optPBE-vdW gives a CaBe2Ge2-type Ir₂TbSi₂(100) slab (6.1 Å thick film) a work function of 4.34 eV.
mBEEF predicts that the (100) surface of Nb4Pt (Fmmm) (6.9 Å film) has a work function of 3.74 eV.
BLYP gives a (110) film of Zr2TaFe (about 9 Å thick, with Ru for the outermost Fe) a work function of 3.11 eV.
PBEsol predicts that a (0 0 1) slab of BaCaPt (P4/nmm, tetragonal) (16.1 Å slab) has a work function of 2.56 eV.
HSE06 predicts that a (10$\bar{1}$0) slab of ScMoO$_2$ (R$\bar{3}$m, rhombohedral) (3.5 Å slab) has a work function of 3.97 eV.
r²SCAN gives a (001) film of SrMg$_2$Ag (with a thickness of about 13 Å) a work function of 3.30 eV.
HSE06 gives a sheet of V$_3$CrSe$_8$ (R$\bar{3}$m, rhombohedral) (2-layer stack) a work function of 5.85 eV.
r²SCAN predicts that a (11$\bar{2}$0) slab of PdGaO$_2$ (R$\bar{3}$m, rhombohedral) (13.2 Å slab) has a work function of 4.67 eV.
r²SCAN gives a (10$\bar{1}$0) slab of Sc$_3$NiGa$_3$Ge$_2$ (P$\bar{6}$2m, hexagonal) (11.4 Å slab) a work function of 3.60 eV.
MS0 gives a (0 1 0) slab of CsMgInAs$_2$ (C2/m, monoclinic) (6.6 Å slab) a work function of 3.68 eV.
optPBE-vdW gives a (1 0 0) slab of Pt$_4$CuGa (C2/m, monoclinic) (11.0 Å slab) a work function of 5.76 eV.
PBEsol gives the (110) surface of VIrCuGa (F-43m) (6.3 Å film) a work function of 4.79 eV.
HISS gives a (1 0 0) slab of BaMgAg$_2$In (I$\bar{4}$m2, tetragonal) (4.5 Å slab) a work function of 2.83 eV.
r2SCAN+SOC predicts that a (1 0 0) slab of ZrMoN (P4/nmm, tetragonal) (8.0 Å slab) has a work function of 3.26 eV.
TASK gives a (1 1 0) slab of TiNiAg (I4mm, tetragonal) (13.4 Å slab) a work function of 4.10 eV.
HSE12s predicts that a (11$\bar{2}$0) slab of Fe$_2$PtNi (R$\bar{3}$m, rhombohedral) (5.2 Å slab) has a work function of 4.22 eV.
HSE06 gives a (0 1 0) slab of Sc$_2$Cr$_2$CSi$_2$ (C2/m, monoclinic) (8.6 Å slab) a work function of 3.99 eV.
r2SCAN+SOC gives a (0 1 0) slab of Ti$_4$W (P2$_1$/m, monoclinic) (4.6 Å slab) a work function of 4.36 eV.
r2SCAN+SOC gives a (1 0 0) slab of CaPtPdGa$_2$ (P4/nmm, tetragonal) (6.1 Å slab) a work function of 3.76 eV.
r2SCAN+rVV10 gives a sheet of Zr$_2$WTiTe$_8$ (C2/m, monoclinic) (2-layer stack) a work function of 4.90 eV.
PBEsol gives neutral palladium on the iron site in a sheet of FePd$_2$O$_6$ (periodic cell with 36 atoms) (remark: doubtful) a work function of 6.83 eV.
r²SCAN gives the (100) surface of Rh5Ge3 (Pbam) (13.5 Å film) a work function of 4.52 eV.
BEEF-vdW predicts that the (110) surface of Nb2Ru3In (P4/mmm) (9.0 Å film) has a work function of 4.63 eV.
rVV10 predicts that a sheet of Zr$_2$NbTe$_6$ (C2/m, monoclinic) (2-layer stack) has a work function of 4.87 eV.